DFT results

According to HSE06, Zn2In3VO9 in Cm, No. 8 has a heat of formation of -1.8 eV atom⁻¹. At the r2SCAN level, Li4ON2 in P4/mmm shows a heat of formation of -1.0 eV atom⁻¹. According to r2SCAN+U, double perovskite Tl2NiMnO6 has a heat of formation of -1.2 eV atom⁻¹. According to r2SCAN+U, Pb8Cu2O9 in P1, No. 1 has a heat of formation of -1.1 eV atom⁻¹. According to r2SCAN+rVV10, Cs2SnH2F4 in I4/mmm, No. 139 has a heat of formation of -2.1 eV atom⁻¹. According to r2SCAN, Ca3SbBO3 in P63/mmc, No. 194 has a heat of formation of -2.6 eV atom⁻¹. According to r2SCAN, NaSbSe2 in R-3m has a heat of formation of -0.7 eV atom⁻¹. At the r2SCAN+U level, NaNiO2 in C2/m, No. 12 shows a heat of formation of -1.4 eV atom⁻¹.